With r2SCAN+rVV10, we obtain for Al₅AgTe₈ (C2) a formation energy of -0.5 eV per atom.
Calculations on Al₄NbSc (F4̄3m) with r2SCAN meta-GGA yield a sunlight absorbed by an opaque piece of 43 %, a daylight through a 10 nm film of 15 % and a mean interband ε2 from 800 to 2500 nm of 33.
Calculations on C26H40FeN2O2 (P-1) with r2SCAN+rVV10 yield an electrons per atom (filled shells, C 2p) of 2.9, a band centre from the valence band top (filled shells, C 2p) of -5.60 eV, an electrons per atom (filled shells, O 2p) of 4.7 and a band centre from the valence band top (filled shells, O 2p) of -3.51 eV.
Calculations on Mn₄CaO₆ (P2₁) with HSE06 hybrid DFT yield a calculated band gap of 2.1 eV.
With r2SCAN meta-GGA, we obtain for Al₄GaIrSc (P4/mmm) a colour CIELAB (L*) of 76, a colour CIELAB (a*) of 0.00, a colour CIELAB (b*) of 1 and a colour CIELAB (C*) of 1.
With HSE06 hybrid DFT, we obtain for Al₂Ba₃Sb₄ (C2/m) a calculated band gap with spin-orbit coupling of 0.00 eV.
With r2SCAN+rVV10, we obtain for Pu₂Tl₃Br₈ (C2/m) a formation energy of -1.4 eV per atom.
Calculations on ScRuH3 (Cmc21) with r2SCAN meta-GGA yield a mean Bader basin volume (Sc) of 9.8 Å³, a mean Bader basin volume (Ru) of 18.1 Å³ and a mean Bader basin volume (H) of 5.1 Å³.
With r2SCAN+U+rVV10, we obtain for MnCa₂SrBr₈ (P2/m) an electron effective mass of 4.60 electron masses.
With r2SCAN+rVV10 shifted to the HSE06 gap, we obtain for ReH₂Cl₆ (C2/c) a calculated onset above band gap of 0.03 eV, an onset of direct absorption at 10 per μm of 3.09 eV, a direct absorption at 589 nm of 0.00 per μm and an efficiency of an ideal solar cell 0.5 μm thick by direct absorption of 7.1 %.
With r2SCAN+rVV10, we obtain for PdCuAg₂Cl₆ (P1) a distance to the next valence band of its spin of 0.01 eV.
With r2SCAN meta-GGA, we obtain for PtNiMg₄La₂ (Amm2) a calculated band gap of 0.0 eV.
With r2SCAN+rVV10, we obtain for PuBrCl (P3m1) a resistivity times mean free path along worst axis of 802 ×10⁻¹⁶ Ω m² and a spin polarisation of current of 100 %.
Calculations on Al₄NiMnY₂ (Amm2) with r2SCAN meta-GGA yield a mean Bader charge (Y) of 1.55 e, a mean Bader charge (Mn) of -1.63 e, a mean Bader charge (Ni) of -2.54 e and a mean Bader charge (Al) of 0.27 e.
Calculations on NaGeBr3 (R3c) with r2SCAN+rVV10 shifted to the HSE06 gap yield a refractive index at long wavelengths of 2.10, an electronic permittivity of 4.42, a refractive index at 589 nm of 2.24, a birefringence at long wavelengths of 0.021, a birefringence at 589 nm of 0.019 and a Abbe number of 9.2.
Calculations on GaPdSr₄ (C2/c) with r2SCAN meta-GGA yield a quadrupole coupling size (Ga) of 24.4 MHz and a highest NQR line (Ga) of 12.2 MHz.
With r2SCAN meta-GGA, we obtain for Pt₄CaSb₂ (P4₂/mnm) a density of 12.9 g/cm³.
Calculations on Ag4RhF7 (C2/m) with r2SCAN meta-GGA yield a mean Bader charge (Ag) of 0.77 e, a mean Bader charge (Rh) of 1.67 e and a mean Bader charge (F) of -0.68 e.
Calculations on AlHgSr (Imm2) with r2SCAN meta-GGA yield a field gradient Vzz (Al) of 0.60 ×10²¹ V/m², a field gradient's asymmetry (Al) of 0.40, a quadrupole coupling size (Al) of 2.13 MHz and a highest NQR line (Al) of 0.619 MHz.
Calculations on NiN₄H₁₀S₂O₈ (P1̄) with r2SCAN+U+rVV10 yield an electrons per atom (filled shells, Ni 3d) of 8.2, a band centre from the valence band top (filled shells, Ni 3d) of -2.45 eV, an electrons per atom (filled shells, N 2p) of 3.8, a band centre from the valence band top (filled shells, N 2p) of -6.74 eV, an electrons per atom (filled shells, H 1s) of 0.4 and a band centre from the valence band top (filled shells, H 1s) of -7.43 eV.
With r2SCAN+rVV10, we obtain for C4H16CaCl2N8O4 (P21/c) an electron mass (along b) of 0.69 m_e, an electron mass (at 3° from c) of 0.89 m_e and an electron mass (at 3° from the normal to the bc plane) of 2.2 m_e.
With r2SCAN meta-GGA, we obtain for Zn₅Cu₇Ba (Imm2) a colour CIELAB (L*) of 87, a colour CIELAB (a*) of 3, a colour CIELAB (b*) of 9 and a colour CIELAB (C*) of 9.
With r2SCAN meta-GGA, we obtain for RuNdBa₂O₆ (C2/m) an electrons per atom (filled shells, Ba 5p) of 5.9, a band centre from the valence band top (filled shells, Ba 5p) of -11.51 eV, an electrons per atom (filled shells, Nd 5d) of 1.5, a band centre from the valence band top (filled shells, Nd 5d) of -3.08 eV, an electrons per atom (filled shells, Ru 4d) of 5.5 and a band centre from the valence band top (filled shells, Ru 4d) of -4.10 eV.
With HSE06 hybrid DFT, we obtain for Ba2Mn(BO3)2 (C2/m) a calculated least direct gap of 5.23 eV.
With r2SCAN meta-GGA, we obtain for Al₂Ga₅Zn (P1̄) an interband ε2 (3 eV) of 5.0 and an interband ε2 (5 eV) of 0.97.
Calculations on AuLa₆Se₅ (C2/m) with r2SCAN+rVV10 yield a calculated band gap of 0.0 eV.
With r2SCAN meta-GGA, we obtain for Al₂CrZr₆ (P6̄2m) a quadrupole coupling size (Al) of 11.3 MHz and a highest NQR line (Al) of 3.40 MHz.
Calculations on CuZr₂Sc (Immm) with r2SCAN meta-GGA yield a nearest neighbours (Zr–Cu) of 2.75 Å and a nearest neighbours (Sc–Cu) of 2.91 Å.
Calculations on Ta₄PdS₈ (P6₃/mmc) with r2SCAN meta-GGA yield a states at Fermi level with spin-orbit coupling of 0.47 per eV per atom.
Calculations on CuMg2GaS4 (I-42m) with HSE06 hybrid DFT yield a calculated least direct gap of 2.96 eV and a calculated band gap with spin-orbit coupling of 2.94 eV.
With r2SCAN+rVV10, we obtain for ClO₂SbF₆ (P2/c) an elastic constant (C44) of 10.3 GPa, an elastic constant (C55) of 8.7 GPa, an elastic constant (C66) of 10.6 GPa, an elastic constant (C15) of -3.8 GPa, an elastic constant (C25) of -2.5 GPa and an elastic constant (C35) of 0.3 GPa.
Calculations on CuHfGeAs (P4/nmm) with r2SCAN meta-GGA yield a bulk modulus of 130 GPa.